Computed values

compound, system, functional, remark, energy relative to F on the surface [eV]
F occupying an interstitial site under the (110) surface of CsCl-structure RuSi with mixed Ru/Si termination, "7 F* per cell, areal density 9.6 nm⁻², weakest-binding one moved to its minimum-energy site in the first 2.15 Å under the surface, other F* staying adsorbed", BEEF-vdW on rescaled rev-vdW-DF2 geometries, "the same calculation in rev-vdW-DF2 missed its lab check on pure metals; a host atom moved far off its site; metastable, as a structure with a displaced host atom lies over 1 eV lower; reference state: metastable, as a structure with another adatom moved lies lower", 3.72
F absorbed interstitially just under the (110) surface of Mo, "6 F adatoms per cell (10.7 nm⁻²), the most weakly bound one moved to its preferred site between 2.15 and 4.3 Å deep while the rest remain adsorbed", RPBE on rescaled rev-vdW-DF2 geometries, the same calculation in rev-vdW-DF2 missed its lab check on pure metals, 4.55
interstitial F atom beneath the ZrSi₂(021) surface with Si termination, "axes c < a < b, the most weakly bound atom of an adsorbed layer of 4.9 F atoms/nm² (3 per cell), with the others left on the surface, most stable site up to 2.58 Å deep", r2SCAN+rVV10 on rescaled rev-vdW-DF2 geometries, "the same calculation in rev-vdW-DF2 missed its lab check on pure metals; metastable, as a structure with another adatom moved lies lower", 2.71